crystal  theory  remark  result
the gas-phase reaction ScBr3 + H2O → ScBr2(OH) + HBr  transition-state theory on ωB97M(2)//PBE0-D3(BJ)  not checked against measurements; the saddle lies below the separated products; the reactants first form a complex; the barrier from the reactants' complex may be much higher  log10(k′/s⁻¹), with k′ the pseudo-first-order rate constant at 100 Pa co-reactant and 200 °C 4.8; log10(k′/s⁻¹), with k′ the pseudo-first-order rate constant at 100 Pa co-reactant and 300 °C 5.3; log10(k′/s⁻¹), with k′ the pseudo-first-order rate constant at 100 Pa co-reactant and 400 °C 5.6
gas-phase reaction TaEt5 + H2S → TaEt4(SH) + C2H6  transition-state theory on PBE0-D3(BJ)  not checked against measurements; the barrier from the reactants' complex may be much higher  log10(k′/s⁻¹), with k′ the pseudo-first-order rate constant at 100 Pa co-reactant and 200 °C -0.7; log10(k′/s⁻¹), with k′ the pseudo-first-order rate constant at 100 Pa co-reactant and 300 °C -0.3; log10(k′/s⁻¹), with k′ the pseudo-first-order rate constant at 100 Pa co-reactant and 400 °C -0.1
gas-phase reaction MoOF3 + NH3 → MoOF2(NH2) + HF  transition-state theory on ωB97M-V//PBE0-D3(BJ)  not checked against measurements; the saddle lies below the separated products; the barrier from the reactants' complex may be much higher  log10(k′/s⁻¹), with k′ the pseudo-first-order rate constant at 100 Pa co-reactant and 200 °C 0.1; log10(k′/s⁻¹), with k′ the pseudo-first-order rate constant at 100 Pa co-reactant and 300 °C 0.5; log10(k′/s⁻¹), with k′ the pseudo-first-order rate constant at 100 Pa co-reactant and 400 °C 0.8
gas-phase reaction SiH3(NMe2) + HF → SiH3F + HNMe2  transition-state theory on PBE0-D3(BJ)  not checked against measurements; the barrier from the reactants' complex may be much higher  log10(k′/s⁻¹), with k′ the pseudo-first-order rate constant at 100 Pa co-reactant and 200 °C 1.8; log10(k′/s⁻¹), with k′ the pseudo-first-order rate constant at 100 Pa co-reactant and 300 °C 1.9; log10(k′/s⁻¹), with k′ the pseudo-first-order rate constant at 100 Pa co-reactant and 400 °C 1.9
gas-phase reaction HfEt4 + H2S → HfEt3(SH) + C2H6  transition-state theory on r²SCAN-D4//PBE0-D3(BJ)  not checked against measurements; the barrier from the reactants' complex may be much higher  log10(k′/s⁻¹), with k′ the pseudo-first-order rate constant at 100 Pa co-reactant and 200 °C 1.7; log10(k′/s⁻¹), with k′ the pseudo-first-order rate constant at 100 Pa co-reactant and 300 °C 1.7; log10(k′/s⁻¹), with k′ the pseudo-first-order rate constant at 100 Pa co-reactant and 400 °C 1.8
gas-phase reaction Zn(OEt)2 + HF → ZnF(OEt) + EtOH  transition-state theory on ωB97M-V//PBE0-D3(BJ)  not checked against measurements; the saddle lies below the separated products; the reactants first form a complex; the barrier from the reactants' complex may be much higher  log10(k′/s⁻¹), with k′ the pseudo-first-order rate constant at 100 Pa co-reactant and 300 °C 6.8; log10(k′/s⁻¹), with k′ the pseudo-first-order rate constant at 100 Pa co-reactant and 400 °C 6.1
gas-phase reaction Te(NMe2)2 + NH3 → Te(NH2)(NMe2) + HNMe2  transition-state theory on PBE0-D3(BJ)  not checked against measurements; the barrier from the reactants' complex may be much higher  log10(k′/s⁻¹), with k′ the pseudo-first-order rate constant at 100 Pa co-reactant and 200 °C -4.8; log10(k′/s⁻¹), with k′ the pseudo-first-order rate constant at 100 Pa co-reactant and 300 °C -3.5; log10(k′/s⁻¹), with k′ the pseudo-first-order rate constant at 100 Pa co-reactant and 400 °C -2.6
gas-phase reaction Ga(OEt)3 + H2S → Ga(OEt)2(SH) + EtOH  transition-state theory on ωB97M(2)//PBE0-D3(BJ)  not checked against measurements; the reactants first form a complex; the barrier from the reactants' complex may be much higher  log10(k′/s⁻¹), with k′ the pseudo-first-order rate constant at 100 Pa co-reactant and 200 °C 3.8; log10(k′/s⁻¹), with k′ the pseudo-first-order rate constant at 100 Pa co-reactant and 300 °C 3.5; log10(k′/s⁻¹), with k′ the pseudo-first-order rate constant at 100 Pa co-reactant and 400 °C 3.4
gas-phase reaction AsEt3 + H2O → AsEt2(OH) + C2H6  transition-state theory on CCSD(T)//PBE0-D3(BJ)  not checked against measurements; the barrier from the reactants' complex may be much higher  log10(k′/s⁻¹), with k′ the pseudo-first-order rate constant at 100 Pa co-reactant and 200 °C -27.5; log10(k′/s⁻¹), with k′ the pseudo-first-order rate constant at 100 Pa co-reactant and 300 °C -22.2; log10(k′/s⁻¹), with k′ the pseudo-first-order rate constant at 100 Pa co-reactant and 400 °C -18.4
the gas-phase reaction NbF5 + H2 → NbHF4 + HF  transition-state theory on PBE0-D3(BJ)  not checked against measurements; the saddle lies below the separated products  log10(k′/s⁻¹), with k′ the pseudo-first-order rate constant at 100 Pa co-reactant and 200 °C -11.3; log10(k′/s⁻¹), with k′ the pseudo-first-order rate constant at 100 Pa co-reactant and 300 °C -8.6; log10(k′/s⁻¹), with k′ the pseudo-first-order rate constant at 100 Pa co-reactant and 400 °C -6.7
gas-phase reaction ZnCl2 + H2S → ZnCl(SH) + HCl  transition-state theory on CCSD(T)//PBE0-D3(BJ)  not checked against measurements; the barrier from the reactants' complex may be much higher  log10(k′/s⁻¹), with k′ the pseudo-first-order rate constant at 100 Pa co-reactant and 200 °C 0.1; log10(k′/s⁻¹), with k′ the pseudo-first-order rate constant at 100 Pa co-reactant and 300 °C 0.7; log10(k′/s⁻¹), with k′ the pseudo-first-order rate constant at 100 Pa co-reactant and 400 °C 1.2
gas-phase reaction Mo(NMe2)4 + H2O → Mo(NMe2)3(OH) + HNMe2  transition-state theory on ωB97M(2)//PBE0-D3(BJ)  not checked against measurements; the barrier from the reactants' complex may be much higher  log10(k′/s⁻¹), with k′ the pseudo-first-order rate constant at 100 Pa co-reactant and 200 °C 1.4; log10(k′/s⁻¹), with k′ the pseudo-first-order rate constant at 100 Pa co-reactant and 300 °C 1.6; log10(k′/s⁻¹), with k′ the pseudo-first-order rate constant at 100 Pa co-reactant and 400 °C 1.8
gas-phase reaction Sb(OtBu)3 + H2O → Sb(OH)(OtBu)2 + tBuOH  transition-state theory on ωB97M(2)//PBE0-D3(BJ)  not checked against measurements; the barrier from the reactants' complex may be much higher  log10(k′/s⁻¹), with k′ the pseudo-first-order rate constant at 100 Pa co-reactant and 200 °C -4.1; log10(k′/s⁻¹), with k′ the pseudo-first-order rate constant at 100 Pa co-reactant and 300 °C -3.1; log10(k′/s⁻¹), with k′ the pseudo-first-order rate constant at 100 Pa co-reactant and 400 °C -2.4
gas-phase reaction Hf(OiPr)4 + H2O → Hf(OH)(OiPr)3 + iPrOH  transition-state theory on ωB97M-V//PBE0-D3(BJ)  not checked against measurements; the saddle lies below the separated products; the reactants first form a complex; the barrier from the reactants' complex may be much higher  log10(k′/s⁻¹), with k′ the pseudo-first-order rate constant at 100 Pa co-reactant and 200 °C 1.8; log10(k′/s⁻¹), with k′ the pseudo-first-order rate constant at 100 Pa co-reactant and 300 °C 1.5; log10(k′/s⁻¹), with k′ the pseudo-first-order rate constant at 100 Pa co-reactant and 400 °C 1.4
gas-phase reaction Ru(allyl)2(CO)2 + NH3 → Ru(allyl)(NH2)(CO)2 + propene  transition-state theory on ωB97M(2)//PBE0-D3(BJ)  not checked against measurements; the saddle lies below the separated products; the barrier from the reactants' complex may be much higher  log10(k′/s⁻¹), with k′ the pseudo-first-order rate constant at 100 Pa co-reactant and 200 °C -6.7; log10(k′/s⁻¹), with k′ the pseudo-first-order rate constant at 100 Pa co-reactant and 300 °C -5.2; log10(k′/s⁻¹), with k′ the pseudo-first-order rate constant at 100 Pa co-reactant and 400 °C -4.1
gas-phase reaction Zr(OtBu)4 + H2O → Zr(OH)(OtBu)3 + tBuOH  transition-state theory on ωB97M-V//PBE0-D3(BJ)  not checked against measurements; the saddle lies below the separated products; the reactants first form a complex; the barrier from the reactants' complex may be much higher  log10(k′/s⁻¹), with k′ the pseudo-first-order rate constant at 100 Pa co-reactant and 200 °C 0.9; log10(k′/s⁻¹), with k′ the pseudo-first-order rate constant at 100 Pa co-reactant and 300 °C 0.7; log10(k′/s⁻¹), with k′ the pseudo-first-order rate constant at 100 Pa co-reactant and 400 °C 0.6